Simulation summary

V2Ni4O9 (P-3c1), double counting: following, bands: r2scan, kelvin: 600, wavelength: 633 by r2SCAN+DMFT at 600 K with no U on the anions, paramagnetic, at long wavelengths → zero-frequency electronic refractive index n(0) within DMFT 2.41
wurtzite LiBr (P63mc) by r²SCAN → volumetric mass density 2.88 g/cm3, energy above the convex hull of competing phases -922 meV atom⁻¹, E_coh per atom 3.20 eV atom⁻¹ [measured: LiBr (Fm-3m): density = 3.47 g/cm³ (given as specific gravity), cohesive energy = 614 kJ/mol (heats of formation)]
GeTeS2 (Pbcm) by r2SCAN+rVV10 → smallest principal value of ħω_p 0.10 eV, ωp,mid/ωp,max (principal values) 0.77, solar-weighted absorptance of a planar surface 57 %, visible light transmittance of a film 200 nm thick 7 %, localised surface plasmon Q factor (−ε1/ε2) for 555 nm light 0.00, reflectance R at λ = 555 nm 31 %
Ga3InY2O9 (P63cm), (11-20) facet by r²SCAN → specific surface energy 0.90 J/m^2